First-principles data

Mg4Pd5Al [P4/mmm] / r²SCAN / nearest neighbours (Pd–Al) 2.61 Å / nearest neighbours (Mg–Pd) 2.73 Å
Zn9Mg2Ca [R-3m, #166] / r²SCAN / electrons per atom (filled shells, Zn 3d) 10 / band centre from the Fermi level (filled shells, Zn 3d) -7.92 eV
Pt2AuZn6 [C2/m] / r²SCAN / reflectance (450 nm) 58 % / reflectance (550 nm) 63 % / reflectance (633 nm) 65 % / reflectance (650 nm) 65 %
InNaCs2I4 [P2/m, #10] / r2SCAN+rVV10 shifted to the HSE06 gap / refractive index at 589 nm (nearly perpendicular to the ab plane) 1.99 / refractive index at 589 nm (along b) 2.01 / refractive index at 589 nm (at 9° from a) 2.02
Au2Ag8Mg [C2/m, #12] / r²SCAN / mean Bader basin volume (Mg) 6.2 Å³ / mean Bader basin volume (Ag) 18.2 Å³ / mean Bader basin volume (Au) 19.6 Å³
ThCs2F6 [Immm, #71] / r²SCAN / nearest neighbours (Th–F) 2.27 Å / nearest neighbours (Cs–F) 2.98 Å
C2H7N7 [Pnma] / r2SCAN+rVV10 / electrons per atom (filled shells, C 2p) 2.6 / band centre from the valence band top (filled shells, C 2p) -4.36 eV / electrons per atom (filled shells, H 1s) 0.6 / band centre from the valence band top (filled shells, H 1s) -5.59 eV / electrons per atom (filled shells, N 2p) 3.5 / band centre from the valence band top (filled shells, N 2p) -3.89 eV
Ga2AuCuLa [Imm2, #44] / r²SCAN / reflectance (450 nm) 50 % / reflectance (550 nm) 58 % / reflectance (633 nm) 61 % / reflectance (650 nm) 63 %
Zr2Se2S [Immm, #71] / r²SCAN / volume 22.2 Å³ per atom
Ga2Cu6Mn [C2/m, #12] / r²SCAN / magnetic moment 0.00 μB per atom
Cs2SbCl4F2 [P-1, #2] / r2SCAN+rVV10 / electron mass (at 5° from [01−1]) 2.1 m_e / electron mass (at 5° from [011]) 29 m_e
La2CoGa [P21/m] / r²SCAN / formation energy -0.25 eV per atom
BiAsO3 [P21/m] / r2SCAN+rVV10 / hole mass (along a) 0.83 m_e / hole mass (along b) 3.1 m_e / hole mass (normal to the ab plane) 6.7 m_e
PdBa4 [C2/c, #15] / r2SCAN+rVV10 / volume 53.5 Å³ per atom
Sn2Rh4NiLa [R-3m, #166] / r²SCAN / mean Bader charge (La) 1.47 e / mean Bader charge (Ni) 0.25 e / mean Bader charge (Rh) -0.71 e / mean Bader charge (Sn) 0.55 e
lead fluosilicate [R-3m, #166] / r²SCAN / bulk modulus 74 GPa